Simulation summary

HSE06 run on α-quartz SiO2 (P3221), O_i-Hf_Si complex, charge -1, spin 1/2, about C1 symmetry, nucleus: O with 1 Si at 1.68 Å and 1 Hf at 2.05 Å, part of the defect, 2.05 Å from the atom with the most spin finished: site-projected net spin of p character (PAW sphere) = 0.382 electrons
ωB97M-V/SMD//B3LYP-D4 run on the aqueous cleavage of the Si-O bond of SiF3-OGe(OH)3 (a cluster model of SiGe's oxide) by F⁻, 3 further explicit waters, etchant at 1 mol/L, associative path (remark: this method missed its lab check) finished: electronic energy of the reactant complex relative to the isolated reactants = -64.3 kJ/mol, electronic energy of the first intermediate (adduct) relative to the separated reactants = -124.8 kJ/mol, Eel(TS2, Si–O forming) − Eel(separated reactants) = -104.8 kJ/mol, electronic energy of the second intermediate (adduct) relative to the isolated reactants = -122.9 kJ/mol, relative electronic energy of TS3 (transfer of 3 H, separated reactants = 0) = -86.9 kJ/mol, Eel(INT3, adduct) − Eel(separated reactants) = -105.8 kJ/mol
r²SCAN + harmonic transition-state theory run on V_O near the interfaces of a HfO2/SiO2 bilayer on Si(001), 0.8 Å into the amorphous SiO2 from interface 3, the second interface of SiO2 with HfO2, total charge +1, reaction: H in the O vacancy → the vacancy + H on a nearby anion (remark: one path at one site in one model; only H's modes are counted; no tunnelling; not checked against measurements) finished: ratio of forward rate constants for H and D, kf(H)/kf(D), at 125 °C = 2.4, ratio of forward rate constants for H and D, kf(H)/kf(D), at 400 °C = 1.8
r²SCAN+rVV10 run on Cu (111), bare, reaction HfCpCl3 → Hf(C5H5)Cl2* + Cl* (HfCpCl3 = trichloro(cyclopentadienyl)hafnium), slab cell with a surface area of 0.88 nm² (remark: this method missed its lab check on barriers) finished: activation energy from the adsorbed state = 0.08 eV, ETS − E(separated reactants) = -1.09 eV
r²SCAN+rVV10//rev-vdW-DF2 run on reaction (Cp)* → CHCHCHCHCH* on Si-terminated C49-TiSi2(021) (axes a < c < b) (remark: the same calculation in rev-vdW-DF2 missed its lab check) finished: intrinsic activation energy of the surface step, from the adsorbed reactant = 0.88 eV
r2SCAN run on cubic Y2O3 (Ia-3), N migration by the vacancy mechanism, path: the lowest for long-range travel, on O's site, paired with a vacancy of O, charge +1 (remark: a rival form or path lies close; not checked against measurements) finished: activation energy for migration under hydrostatic strain, volume change -1.5% = 1.527 eV, activation energy for migration under hydrostatic strain, volume change +1.5% = 1.400 eV, diffusion barrier with -2% equibiaxial strain applied in the (001) plane (most favourable orientation) = 1.528 eV, diffusion barrier with +2% equibiaxial strain applied in the (001) plane (most favourable orientation) = 1.231 eV, diffusion barrier for the most favourable orientation under uniaxial [110] loading, strain -1% = 1.499 eV, diffusion barrier for the most favourable orientation under uniaxial [110] loading, strain +1% = 1.411 eV
ωB97M-V//ωB97X-D3(BJ) run on the gas-phase dissociation SbF4⁺ → SbF3⁺ + F (remark: not checked against measurements) finished: E_diss at 0 K = 3.67 eV
ωB97M-V//ωB97X-D3(BJ) run on gas-phase fragmentation of precursor ion [Ag(OH)]⁻ to product ion [OH]⁻ by neutral loss of Ag (remark: not checked against measurements) finished: E_diss at 0 K = 1.76 eV
a collision-limit estimate on r²SCAN-D4//PBE0-D3(BJ) run on gas-phase reaction GeCl3(OSiMe3) → GeCl3 + OSiMe3 (remark: not checked against measurements) finished: log10 of the upper-bound first-order rate constant (s⁻¹) in the high-pressure limit at 200 °C = -24.6, log10 of the upper-bound first-order rate constant (s⁻¹) in the high-pressure limit at 300 °C = -16.8, log10 of the upper-bound first-order rate constant (s⁻¹) in the high-pressure limit at 400 °C = -11.3
r²SCAN+rVV10 run on tin-doped monoclinic ZrO2, S.G. P21/c, 6.25% cation-site doping, 3.12% of O sites vacant and uncompensated, fully relaxed, single Zr30Sn2O62 SQS finished: density ρ = 5.901 g/cm³, effective polar phonon frequency = 336 cm^-1
RPBE on PBEsol geometries run on Mo (Im-3m), Si on Mo's site at the 1/2⟨111⟩ 71° mixed dislocation, Burgers vector 1/2⟨111⟩, line along ⟨111⟩, glide plane (110), one defect per 8.1 Å of line (remark: the same calculation in r2SCAN missed its lab check in other metals) finished: defect–dislocation binding energy, positive for attraction = 1.03 eV
r²SCAN + T-matrix and Boltzmann transport run on AlAs, Ge_Al center, defects of charge +1 at 1 × 10²⁰ cm⁻³, no scattering by free electrons or holes (remark: this method missed its lab check on dopants that give free carriers; the defect's scattering is probably a little low) finished: mean phonon-defect scattering rate τ⁻¹ at 0.5 THz from the force-constant perturbation VK alone = 0.0011 ns⁻¹, mean phonon-defect scattering rate τ⁻¹ at 1 THz from the force-constant perturbation VK alone = 0.025 ns⁻¹, mean phonon-defect scattering rate τ⁻¹ at 1.5 THz from the force-constant perturbation VK alone = 0.17 ns⁻¹, mean phonon-defect scattering rate τ⁻¹ at 2 THz from the force-constant perturbation VK alone = 0.91 ns⁻¹, mean phonon-defect scattering rate τ⁻¹ at 3 THz from the force-constant perturbation VK alone = 12 ns⁻¹, mean phonon-defect scattering rate τ⁻¹ at 4 THz from the force-constant perturbation VK alone = 7.9 ns⁻¹